| crystal | system | theory | remark | result |
|---|---|---|---|---|
| reaction Sc(Me-amd)Cp2* → Sc(cyclo[CCHCHCHCH])(Me-amd)(Cp)* + H* on Al/Sc-terminated Al3Sc(111) | Me-amd: N,N'-dimethylacetamidinate | harmonic transition-state theory on RPBE//rev-vdW-DF2 | a lower path, on which other bonds change too, may exist; the reactant is unbound in this method, so this means little | log10(k1/s⁻¹), forward step, T = 200 °C 0.9; log10(k1/s⁻¹), forward step, T = 300 °C 3.1; log10(k1/s⁻¹), forward step, T = 400 °C 4.7 |
| *CH2C(C)CC(CH)CH2 → *CH2C(C)CC(CH)CH + *H over Ru(10-15) | - | harmonic transition-state theory on r2SCAN+rVV10//rev-vdW-DF2 | the same calculation in rev-vdW-DF2 missed its lab check on barriers | log10(k1/s⁻¹), forward step, T = 200 °C 3.0; log10(k1/s⁻¹), forward step, T = 300 °C 4.7; log10(k1/s⁻¹), forward step, T = 400 °C 6.0; log10 kb (s⁻¹ per site, unit coverages) at 300 °C 7.4 |
| reaction C6H6* → CHCHCHCHCHCH* on Rh(111) | - | harmonic transition-state theory on optB88-vdW//rev-vdW-DF2 | the same calculation in rev-vdW-DF2 missed its lab check on barriers | log10(k1/s⁻¹), forward step, T = 200 °C -2.1; log10(k1/s⁻¹), forward step, T = 300 °C 0.6; log10(k1/s⁻¹), forward step, T = 400 °C 2.5; log₁₀ of the backward rate constant kb (s⁻¹) at 300 °C 7.8; common logarithm of the reaction probability per molecule striking the surface from the gas at 300 °C 0.0 |
| MoOCl3_ads → MoCl3_ads + O_ads on silicon-terminated tetragonal MoSi2(112) | - | harmonic transition-state theory on r2SCAN+rVV10//rev-vdW-DF2 | the same calculation in rev-vdW-DF2 missed its lab check on barriers; the saddle has no imaginary mode on a rigid slab; it probably has a faster way to split | log10(k1/s⁻¹), forward step, T = 200 °C 5.3; log10(k1/s⁻¹), forward step, T = 300 °C 6.6; log10(k1/s⁻¹), forward step, T = 400 °C 7.6; log10 kb (s⁻¹ per site, unit coverages) at 300 °C -3.5; common logarithm of the reaction probability per molecule striking the surface from the gas at 300 °C 0.0 |